| compound | symmetry | system | method | remark | result |
|---|---|---|---|---|---|
| formation of [RuBr2(H2O)4]⁺ from [RuBr(H2O)5]²⁺ and Br⁻ in water with loss of H2O | - | - | PBE0-D3(BJ)/SMD//B3LYP-D4 with no outer waters | the same calculation in ωB97M-V/SMD missed its lab check; the method's mean absolute error on like measurements is 10.0 log units | log10 of the binding constant at 25 °C 12.1 |
| wurtzite AlN | P63mc | Mg on Al's site next to Mg on Al's site, charge -1, spin 1/2, about Cs symmetry, nucleus: N with 2 Al at 1.86 Å and 2 Mg at 2.07 to 2.14 Å, with the most spin | r2SCAN on HSE06 geometries | - | quadrupole coupling eQVzz/h of ¹⁴N 5.19 MHz; net spin on the atom (in its Voronoi cell) 0.640 electrons |
| SiO2 on Si0.75Ge0.25(110) pseudomorphic to Si | - | Si dangling bond (backed by three Si, a centre of the Pb family) near the interface, 0.9 Å into the Si0.75Ge0.25 from interface 1, total charge 0, reaction: Si-H + HF → Si-F + H2 | r2SCAN + transition-state theory with a kT/h prefactor | one path at one site in one model; not checked against measurements | log10 of the zero-point-corrected forward rate per second (at 125 °C) -6.0; log10 of the zero-point-corrected forward rate per second (at 400 °C) 2.0; log10 of the zero-point-corrected reverse rate per second (at 125 °C) -14.4; log10 of the zero-point-corrected reverse rate per second (at 400 °C) -3.0 |
| amorphous Si3N4 with 4.3 NH2 and 4.3 NH per nm² | - | etch step (*N)SiF3 + HF(g) + HF(g) → *NH + HF(g) + SiF4(g) (HF breaking the last Si-N back bond, with a second HF as the proton's relay; once the site has reacted with 2 HF), at the Si that starts bonded to F at 1.57, F at 1.58, F at 1.59 and N at 1.68 Å, whose 1.68 Å bond breaks, 1.16 nm² cell | r2SCAN+rVV10 | a proton is already shared or passed in the adsorbed state; one patch of a glass that a learned potential made; one site of one small amorphous model; the reference surface relaxed to a lower form; the surface is metastable, as it has a lower form | zero-point correction to the co-adsorption energy of both molecules before reaction 0.16 eV |
| amorphous oxide of In and Zn in the atomic ratio 2:1 | - | In atom (with a share of the trapped electrons; neighbours O at 2.15, 2.23, 2.25 and 2.37 Å; nearest metal In at 3.02 Å; 3.83 Å from the defect) at interstitial H (charge -1; as a hydroxyl; nearest metals In at 2.6 Å, In at 2.8 Å, In at 2.8 Å, In at 2.8 Å and In at 3.2 Å) | r2SCAN ΔSCF | not checked against measurements; a learned potential made the glass; it may ionize in a larger cell; metals trap two of the electrons, and in HSE06 such forms are almost never as stable as charge +1; includes a lasting rearrangement of the glass; without the cell's charged background, about 0.2 eV higher per unit of positive charge | core-level In 3d binding-energy shift (relative to its element's mean in the defect-free film) -0.03 eV |
| amorphous In-Ga-Zn oxide (In:Ga:Zn = 1:3:6) | - | Zn atom (bonded to 4 O at 1.87 to 2.14 Å), defect-free, quenched sample 7 | LAK on r2SCAN geometries | such values missed their lab check; a learned potential made the glass | quadrupole coupling C_Q of ⁶⁷Zn -30.3 MHz |
| Si52N56H16 supercell representing Si-rich amorphous SiN:H with 13 at% H | - | reaction Si-N + HBr → Si-Br + H-N of one molecule with one Si-N bond, at one 1.73 Å bond picked as typical, with the attacked Si bonded to 1 H and 3 N, and the leaving N to 1 H and 2 Si at angles of 107° and 149° to the bond, in the product | r2SCAN+rVV10 | the glass is a bond-switching model; the molecule falls apart with no barrier; the attacked bond doesn't fully break | distance from the attacked Si to the leaving N 1.90 Å; distance from the attacked Si to the molecule's Br 2.57 Å; distance from the molecule's Br to the transferred H 2.47 Å; distance from the leaving N to the transferred H 1.03 Å |
| amorphous Ga2O3 | - | O atom (bonded to 3 Ga; 3.90 Å from the defect) at interstitial H (charge -1; as H on metal; nearest metals Ga at 1.6 Å, Ga at 1.8 Å, Ga at 3.3 Å, Ga at 3.3 Å and Ga at 3.4 Å) | r²SCAN | not checked against measurements; a learned potential made the glass; usually not the lowest form at this charge; without the cell's charged background, about 0.2 eV higher per unit of positive charge; with the core hole its sign may differ | initial-state O 1s binding-energy shift (relative to its element's mean in the defect-free film) -0.05 eV; initial-state O 1s binding-energy shift (relative to the same atom without the defect) 0.12 eV |
| bixbyite scandium sesquioxide | - | Ar(i), in the energetically most favorable arrangement on its migration route | r²SCAN | not checked against measurements | lowest principal value of the elastic dipole (positive if it expands the crystal) (charge 0) 10.6 eV; middle principal value of the elastic dipole (positive if it expands the crystal) (charge 0) 28.9 eV; highest principal value of the elastic dipole (positive if it expands the crystal) (charge 0) 28.9 eV |
| 4H-SiC | P63mc | Mg on Si's site next to interstitial C, on the quasi-cubic site of Si, net spin 0 μB at charge +2 and 1 μB at charge +1, in a metastable form at charge +1 | DD-r2SCAN | the same atoms are lower as another defect; such barriers missed their lab check, and real ones can be far lower | Marcus capture barrier (electron capture at charge +2) 1.62 eV; classical capture barrier from the configuration-coordinate curves (hole capture at charge +1) 0.18 eV; Marcus capture barrier (hole capture at charge +1) 0.13 eV |
| O vacancy near the interface of SiO2 on the ±c polar faces of 4H-SiC | - | 3.1 Å into the amorphous SiO2 from interface 1, the Si face, (0001), of 4H-SiC against SiO2, total charge 0, reaction: Si-Si + a free H atom → Si• + H-Si, or a bridge of H | RPBE | one path at one site in one model; the reactants have a lower arrangement; not checked against measurements | forward barrier 0.35 eV; reaction energy (final less initial state) -1.37 eV |
| orthorhombic (Pca2_1) HfO2(001) ferroelectric capacitor with N-terminated VN(111) electrodes at zero bias | - | abrupt monodomain MFM stack, ferroelectric of 8 cation layers, rs-VN strained to its lattice, P with respect to cubic fluorite | spin-polarized r2SCAN+rVV10 on geometries relaxed without spin | the same calculation in r2SCAN+rVV10 missed its lab check; an electrode reconstructed; includes any change in the interface's bonding | change in the electron barrier on polarization switching (pointing away from the electrode minus toward it) -2.06 eV |
| NH2 adsorbed on GaN(10-10), with one NH2 on each top Ga and one H on each top N | - | coverage 1.01 × 10¹⁴ cm⁻², molecular state | r2SCAN+rVV10 | not checked against measurements | adsorption energy (negative if bound) -0.43 eV |
| α-quartz SiO2 | P3221 | Hf on Si's site next to interstitial Li, charge 0, spin 1/2, about C2 symmetry, nucleus: Hf with 4 O at 1.94 to 2.05 Å, part of the defect and with the most spin | HSE | hardly checked against measurements for such a metal; this charge is never the stable one; the orbital term is left out, and may be large; the isotropic part lacks core polarization | principal ¹⁷⁷Hf hyperfine value (smallest in size) 696 MHz; principal ¹⁷⁷Hf hyperfine value (middle in size) 698 MHz; principal ¹⁷⁷Hf hyperfine value (largest in size) 718 MHz |
| ordered Mg0.75Cd0.25Te | P-43m, No. 215 | Sb(Te), ordered alloy | r2SCAN+rVV10 | the spin is unsure | unpaired electrons (charge +3) 0.0; unpaired electrons (charge +2) 1; unpaired electrons (charge 0) 1; unpaired electrons (charge -1) 0.0; local moment on the Sb atom (charge +2, in its PAW sphere) 0.27 μB; local moment on the Sb atom (charge 0, in its PAW sphere) 0.26 μB |
| MgO | Fm-3m | B on Mg's site next to Sc on Mg's site, in its lowest form at each charge | DD-r2SCAN | not checked against measurements | lowest principal value of the elastic dipole (positive if it expands the crystal) (charge +2, Fermi level at the valence band top) 6.7 eV; middle principal value of the elastic dipole (positive if it expands the crystal) (charge +2, Fermi level at the valence band top) 6.8 eV; highest principal value of the elastic dipole (positive if it expands the crystal) (charge +2, Fermi level at the valence band top) 12.9 eV |
| c-CH(O)CHCH2CH2CHCH/Rh(100) | - | - | r2SCAN+rVV10//rev-vdW-DF2 | the same calculation in rev-vdW-DF2 missed its lab check | formation energy (against H2O(g), CH4(g) and H2(g)) 5.15 eV |
| ferroelectric orthorhombic hafnium(IV) oxide | - | Y(Hf)–Ti(Hf) complex, spin-1/2 center with charge 0 and roughly C1 symmetry | HSE | a lower, rearranged state exists; the electron may be partly the host's own | net spin on all the Hf atoms -0.02 electrons; net spin on all the O atoms 1.06 electrons; net spin on all the Ti atoms -0.04 electrons; net spin on all the Y atoms 0.00 electrons |
| cubic SrTiO3 (Pm-3m) with H on 2.08% of the O sites (1.0×10²¹ cm⁻³) | - | periodic array of neutral dopants, at the undoped r2SCAN lattice, no spin-orbit coupling | LAK on r2SCAN geometries | not checked against measurements | Fermi level above the conduction band edge (undoped host with as many electrons in rigid bands) 0.147 eV; density of states at the Fermi level (undoped host with as many electrons in rigid bands) 1.3e+22 per eV per cm³ |
| polar orthorhombic (Pca21) ZrO2 with La on 6.25% of the cation sites and compensating vacancies on 1.56% of the O sites | - | (111)-oriented film at -1% epitaxial strain, biaxial, one Zr30La2O63 special quasirandom structure, uniform switching in which polar layers become spacers and vice versa | HSE06 on r2SCAN+rVV10 geometries | - | computed band gap (at the transition state) 5.1 eV |
| adsorbed Ru(CO)5 on Ru(0001) with preadsorbed H at 7.5 atoms/nm² | - | lateral cell area: 1.59 nm² | optB88-vdW//rev-vdW-DF2 | the same calculation in rev-vdW-DF2 missed its lab check on clean surfaces; a ligand is bound by another atom than usual; it may split as it lands | adsorption energy (negative if bound) -4.12 eV |
| α-Al2O3(0001) slab with a fluorinated surface holding 10.2 F per nm² | - | ligand transfer F* + BCl3 → Cl* + BFCl2, which hands Cl to a top Al atom (originally bonded to 2 O and 2 F; already with 2 Cl in place of as many F), A = 1.37 nm² per surface cell | r2SCAN+rVV10 | not checked against measurements; the ligand ends on another atom; the starting surface has a lower form | reaction energy (from the separated reactants to the separated products) -0.41 eV |
| Pt substituting for one Mo atom at a depth of 4.6 Å in Si-terminated hexagonal MoSi2(10-11) | - | - | rev-vdW-DF2 | this method missed its lab check on pure metals | substitution energy (Pt taken from solid Pt, Mo returned to solid Mo) 1.21 eV |
| ordered AlSb0.125As0.875 | F-43m, No. 216 | Te(As), site 24g of an ordered alloy, 4 Al neighbours, ⟨d⟩ = 2.47 Å | DD-RSH-CAM | - | distance from the Te atom to its nearest neighbour, Al (charge +1) 2.67 Å; displacement of the Te atom from the lattice site (charge +1) 0.01 Å |